Calculations on the third intermediate in the aqueous oxidation of the Ge-Sn bond of GeF3-SnH3 (a cluster model of GeSn) by HO2⁻ (3 further explicit waters, etchant at 1 mol/L, multistep oxidation; at this point: adduct) with B3LYP-D4/C-PCM yield a Ge-Sn distance (bond to the leaving group) of 2.623 Å, a Ge-O distance (new bond) of 1.858 Å and an angle between the new bond and the bond to the leaving group of 128 degrees.